DFT results

With at 10600 nm, r2SCAN carried to HSE06's gap by Miller's rule, we obtain for Li$_{2}$HgSiTe$_{4}$ in I$\bar{4}$, no. 82 (wavelength: 10600) a maximum phase-matched effective nonlinear coefficient at 10600 nm of 39.03 pm/V, a phase-matched figure of merit d_eff²/n³ at 10600 nm of 99.431 pm²/V², a powder d$_{eff}$ (λ = 10600 nm) of 38.93 pm/V and a d$_{max}$ at 10600 nm for E(2ω) ∥ E(ω) of 53.19 pm/V.